| Formula | Symmetry | System | Functional | Result |
|---|---|---|---|---|
| NaCdMoF6 | P312 | - | r²SCAN | largest site-resolved magnetic moment 1.73 μ_B; volume magnetization μ0M 0.00 T; energy of the lowest non-ferromagnetic order relative to the ferromagnetic state -2 meV per magnetic atom |
| ScCoSn | Pnma, orthorhombic | NM calculation | r²SCAN | calculated density 6.85 g/cc; E_coh 4.41 eV/atom; electronic DOS g(EF) 0.30 per eV per atom |
| Ir2SbAsTe2 | P21 | - | r²SCAN | calculated band-gap energy 0.79 eV |
| Ti3MoB6 | Amm2, orthorhombic | - | r²SCAN | incompressibility 269 GPa |
| Ag7ZrF15 | Cm, monoclinic | - | r²SCAN | formation energy per atom -1.87 eV/atom |
| NaCl-type CeS | - | - | GGA-PBE | magnetic moment 0.00 Bohr magnetons per atom |
| cubic CsFeO2 | - | - | GGA-PBE | calculated min. direct gap 1.97 eV |
| PdGeS | Pca21 | - | r2SCAN+rVV10 | magnetic moment 0.00 Bohr magnetons per atom |
| LaAc3Fe4O12 | Pm, monoclinic | - | r2SCAN+U | largest site-resolved magnetic moment 3.92 μ_B; volume magnetization μ0M 0.00 T; energy of the lowest non-ferromagnetic order relative to the ferromagnetic state -260.7 meV per magnetic atom |
| Sc2Os5B4 | Pbam, orthorhombic | - | r²SCAN | calculated density 13.90 g/cc; formation energy with respect to competing phases 11 meV atom⁻¹; E_coh 7.20 eV/atom; electronic DOS g(EF) 0.15 per eV per atom |
| LuZrTaO6 | Cm, monoclinic | - | HSE | calculated min. direct gap 5.27 eV; calculated density 8.59 g/cc; formation energy with respect to competing phases 92 meV atom⁻¹ |
| TaBO4 | I4_1/a, tetragonal | - | r2SCAN+rVV10 | formation energy per atom -2.80 eV/atom |